{"compound": "ordered Cs0.5Rb0.5TlF2", "space_group": "I4/mmm", "method": "hybrid DFT (HSE06)", "theoretical energy gap [eV]": 3.71}
{"compound": "HgAu2Se2", "space_group": "C2/m", "method": "r²SCAN+rVV10", "theoretical energy gap [eV]": 1.79}
{"compound": "Rb2CdO2", "space_group": "Pbcn", "method": "hybrid DFT (HSE06)", "theoretical energy gap [eV]": 2.65}
{"compound": "Sc2BeSi2", "space_group": "P4/mbm", "method": "DFT (r2SCAN)", "theoretical energy gap [eV]": 0.00}
{"compound": "PtSiS", "space_group": "Pca21", "method": "DFT (r2SCAN)", "theoretical energy gap [eV]": 1.45}
{"compound": "Pt3S2Br2", "space_group": "Immm", "method": "HSE06+D3", "theoretical energy gap [eV]": 1.53}
{"compound": "Cr3V16O18F2", "space_group": "P-1", "method": "r²SCAN+U", "theoretical energy gap [eV]": 1.67}
{"compound": "Ra2SnBr3Cl3", "space_group": "P212121", "method": "HSEsol", "theoretical energy gap [eV]": 4.39}
{"compound": "MgPdF6", "space_group": "R-3", "method": "hybrid DFT (HSE06)", "theoretical energy gap [eV]": 4.22}
{"compound": "ordered Mg0.2Cd0.8Te0.2Se0.8", "space_group": "I-4m2", "method": "hybrid DFT (HSE06)", "theoretical energy gap [eV]": 1.55}
{"compound": "Cs2SrThO4", "space_group": "P2/m", "method": "hybrid DFT (HSE06)", "theoretical energy gap [eV]": 3.70}
{"compound": "copper thiophosphate", "space_group": "Pmn21", "method": "hybrid DFT (HSE06)", "theoretical energy gap [eV]": 2.24}
{"compound": "CuNbCl6", "space_group": "R3", "method": "hybrid DFT (HSE06)", "theoretical energy gap [eV]": 1.82}
{"compound": "Pd3BrCl5", "space_group": "P-1", "method": "hybrid DFT (HSE06)", "theoretical energy gap [eV]": 2.09}
{"compound": "ordered In0.5Al0.5Br2", "space_group": "I41/a", "method": "r²SCAN+rVV10", "theoretical energy gap [eV]": 3.55}
{"compound": "LuYAg2Se4", "space_group": "Imma", "method": "hybrid DFT (HSE06)", "theoretical energy gap [eV]": 2.42}